First-principles data

Within MACE-MPA-0 (machine-learned potential), Cr3Rh4 (C2/m) is found to have a shear modulus (Hill average) of 100.1 GPa, a Young's modulus (Hill average) of 254.0 GPa and a Poisson's ratio (Hill average) of 0.269.

orthorhombic Hf$_{3}$ZrMo$_{2}$Si$_{4}$ (Amm2, #38) was studied in PET-MAD-S 1.6 (machine-learned potential), where its shear modulus (Hill average) equals 120.0 GPa, its Young's modulus (Hill average) equals 287.8 GPa, its highest zone-centre vibration of the computed cell equals 446.6 cm⁻¹, its energy of mixing from Hf2MoSi2 and Zr2MoSi2 in the P4/mbm structure equals -0.695 meV/atom, its Poisson's ratio (Hill average) equals 0.199 and its longitudinal speed of sound in a polycrystal equals 5.864 km/s.

Within PET-OMat-S (machine-learned potential), orthorhombic Ca$_{4}$Ir$_{2}$PdPtN$_{4}$ (Fmmm, #69) is found to have a shear modulus (Hill average) of 48.37 GPa, a Young's modulus (Hill average) of 126.0 GPa, a highest zone-centre vibration of the computed cell of 932.1 cm⁻¹, an energy of mixing from Ca2IrPtN2 and Ca2IrPdN2 in the Pmmm structure of -2.823 meV/atom, a Poisson's ratio (Hill average) of 0.303 and a longitudinal speed of sound in a polycrystal of 4.837 km/s.

Within SevenNet-l3i5+D3(BJ) (machine-learned potential), orthorhombic YScO$_{3}$ (Pnma, #62) is found to have a shear modulus (Hill average) of 76.30 GPa, a Young's modulus (Hill average) of 198.3 GPa, a Poisson's ratio (Hill average) of 0.300, a longitudinal speed of sound in a polycrystal of 7.378 km/s, a transverse speed of sound in a polycrystal of 3.945 km/s and an elastic Debye temperature of 568.0 K.

Within PET-MAD-S 1.6 (machine-learned potential), trigonal Hf$_{3}$NbAl$_{2}$ (P$\bar{3}$m1, #164) is found to have a shear modulus (Hill average) of 56.90 GPa, a Young's modulus (Hill average) of 147.3 GPa, an elastic constant C11 of 208.4 GPa, an elastic constant C12 of 94.02 GPa, an elastic constant C13 of 58.41 GPa and an elastic constant C33 of 233.6 GPa.

Within PET-OMat-S (machine-learned potential), V4Se3S (Pm) is found to have a shear modulus (Hill average) of 55.55 GPa, a Young's modulus (Hill average) of 135.6 GPa, a highest zone-centre vibration of the computed cell of 353.2 cm⁻¹, an energy of mixing from VS and VSe in the Pnma structure of 11.11 meV/atom, a Poisson's ratio (Hill average) of 0.221 and a longitudinal speed of sound in a polycrystal of 4.944 km/s.

monoclinic Nb$_{2}$TaMo$_{5}$W (Cm, #8) was studied in PET-OMat-S (machine-learned potential), where its shear modulus (Hill average) equals 85.25 GPa, its Young's modulus (Hill average) equals 227.9 GPa, its highest zone-centre vibration of the computed cell equals 250.8 cm⁻¹, its energy of mixing from Nb2TaW6 and Nb2TaMo6 in the C2/m structure equals -4.695 meV/atom, its Poisson's ratio (Hill average) equals 0.337 and its longitudinal speed of sound in a polycrystal equals 5.492 km/s.

trigonal RbCdSbCl$_{6}$ (P312, #149) was studied in PET-OMat-S (machine-learned potential), where its shear modulus (Hill average) equals 4.96 GPa, its Young's modulus (Hill average) equals 13.22 GPa, its elastic constant C11 equals 26.65 GPa, its elastic constant C12 equals 15.62 GPa, its elastic constant C13 equals 8.73 GPa and its elastic constant C33 equals 12.49 GPa.

V2Co (I4/mcm) was studied in MACE-MPA-0 (machine-learned potential), where its shear modulus (Hill average) equals 36.63 GPa, its Young's modulus (Hill average) equals 102.5 GPa, its elastic constant C11 equals 206.2 GPa, its elastic constant C12 equals 176.8 GPa, its elastic constant C13 equals 123.7 GPa and its elastic constant C33 equals 266.0 GPa.

BaMgSi (Pnma) was studied in MACE-MPA-0 (machine-learned potential), where its shear modulus (Hill average) equals 18.16 GPa, its Young's modulus (Hill average) equals 46.89 GPa, its Poisson's ratio (Hill average) equals 0.291, its longitudinal speed of sound in a polycrystal equals 4.061 km/s, its transverse speed of sound in a polycrystal equals 2.205 km/s and its elastic Debye temperature equals 240.9 K.

Within MACE-MPA-0+D3(BJ) (machine-learned potential), lithium niobate-type MgTiO$_{3}$ is found to have a shear modulus (Hill average) of 81.29 GPa, a Young's modulus (Hill average) of 209.1 GPa, an elastic constant C11 of 307.6 GPa, an elastic constant C12 of 122.7 GPa, an elastic constant C13 of 91.58 GPa and an elastic constant C33 of 252.6 GPa.

Within PET-MAD-S 1.6 (machine-learned potential), monoclinic Ta$_{5}$TiC$_{5}$Si (Cm, #8) is found to have a shear modulus (Hill average) of 84.57 GPa, a Young's modulus (Hill average) of 203.7 GPa and a Poisson's ratio (Hill average) of 0.204.

Within PBEsol, wolframite-type MgMoO$_{4}$ is found to have a shear modulus (Hill average) of 38.38 GPa, a Young's modulus (Hill average) of 105.3 GPa and a Poisson's ratio (Hill average) of 0.372.

MgY5Sc4 (P4/mmm) was studied in MACE-MPA-0 (machine-learned potential), where its shear modulus (Hill average) equals 21.88 GPa, its Young's modulus (Hill average) equals 55.98 GPa, its elastic constant C11 equals 72.32 GPa, its elastic constant C12 equals 13.31 GPa, its elastic constant C13 equals 38.37 GPa and its elastic constant C33 equals 57.79 GPa.

orthorhombic Ba$_{4}$MgZnBi$_{4}$ (I222, #23) was studied in PET-OMat-S (machine-learned potential), where its shear modulus (Hill average) equals 13.61 GPa, its Young's modulus (Hill average) equals 34.86 GPa, its highest zone-centre vibration of the computed cell equals 221.1 cm⁻¹, its energy of mixing from Ba2MgBi2 and Ba2ZnBi2 in the Ibam structure equals 3.918 meV/atom, its Poisson's ratio (Hill average) equals 0.281 and its longitudinal speed of sound in a polycrystal equals 2.693 km/s.

trigonal Ta$_{2}$WCo$_{9}$ (P$\bar{3}$m1, #164) was studied in EAM (force field), where its shear modulus (Hill average) equals 61.50 GPa, its Young's modulus (Hill average) equals 168.5 GPa, its elastic constant C11 equals 342.7 GPa, its elastic constant C12 equals 168.8 GPa, its elastic constant C13 equals 136.0 GPa and its elastic constant C33 equals 370.4 GPa.

monoclinic Cu$_{2}$NiPd$_{4}$ (C2/m, #12) was studied in EAM (force field), where its shear modulus (Hill average) equals 41.54 GPa, its Young's modulus (Hill average) equals 114.6 GPa, its highest zone-centre vibration of the computed cell equals 218.7 cm⁻¹, its energy of mixing from Cu2Pd5 and Cu2Ni5 in the C2/m structure equals 19.08 meV/atom, its Poisson's ratio (Hill average) equals 0.380 and its longitudinal speed of sound in a polycrystal equals 4.480 km/s.

monoclinic SrZn$_{2}$F$_{6}$ (C2/m, #12) was studied in PBEsol, where its shear modulus (Hill average) equals 22.58 GPa, its Young's modulus (Hill average) equals 60.40 GPa, its Poisson's ratio (Hill average) equals 0.338, its longitudinal speed of sound in a polycrystal equals 4.686 km/s and its transverse speed of sound in a polycrystal equals 2.320 km/s.

In6TeS2Se3 (P3m1) was studied in rVV10, where its shear modulus (Hill average) equals 14.49 GPa, its Young's modulus (Hill average) equals 37.24 GPa, its elastic constant C11 equals 61.40 GPa, its elastic constant C12 equals 20.97 GPa and its elastic constant C13 equals 16.37 GPa.

Within LDA, Mg2PbSiP4 (I-4) is found to have a shear modulus (Hill average) of 27.78 GPa, a Young's modulus (Hill average) of 73.18 GPa, a highest zone-centre vibration of the computed cell of 465.9 cm⁻¹, a Poisson's ratio (Hill average) of 0.317, a longitudinal speed of sound in a polycrystal of 5.283 km/s and a transverse speed of sound in a polycrystal of 2.734 km/s.

Within EAM (force field), rhombohedral Co$_{5}$Pd$_{2}$Ni (R3m, #160) is found to have a shear modulus (Hill average) of 58.41 GPa, a Young's modulus (Hill average) of 157.3 GPa, an elastic constant C11 of 268.6 GPa, an elastic constant C12 of 130.4 GPa, an elastic constant C13 of 112.0 GPa and an elastic constant C33 of 289.1 GPa.

Within PET-MAD-S 1.6 (machine-learned potential), In3GaP2Sb2 (R3m) is found to have a shear modulus (Hill average) of 26.54 GPa, a Young's modulus (Hill average) of 68.37 GPa, an elastic constant C11 of 92.94 GPa, an elastic constant C12 of 34.85 GPa, an elastic constant C13 of 30.64 GPa and an elastic constant C33 of 106.0 GPa.

tetragonal LaAgF$_{4}$ (P4/mmm, #123) was studied in PET-MAD-S 1.6 (machine-learned potential), where its shear modulus (Hill average) equals 24.15 GPa, its Young's modulus (Hill average) equals 65.15 GPa, its elastic constant C11 equals 137.3 GPa, its elastic constant C12 equals 57.38 GPa, its elastic constant C13 equals 45.71 GPa and its elastic constant C33 equals 90.92 GPa.

hexagonal BaPt$_{2}$Au$_{3}$ (P6/mmm, #191) was studied in r²SCAN, where its shear modulus (Hill average) equals 42.68 GPa, its Young's modulus (Hill average) equals 114.4 GPa, its elastic constant C11 equals 150.0 GPa, its elastic constant C12 equals 84.71 GPa, its elastic constant C13 equals 101.8 GPa and its elastic constant C33 equals 231.8 GPa.